Calculated properties

At the rev-vdW-DF2 level, the dissociation of adsorbed CHCHCHCCH into adsorbed CHCCHCHC and H on Ru(101̄1) shows a breaking C-H bond distance at the TS of 1.61 Å, a magnitude of the TS imaginary frequency with the slab atoms held fixed of 798 1/cm, a total net Bader charge of the adsorbed species in the TS geometry of -1.04 e and a ZPE correction to the forward barrier of -0.12 eV.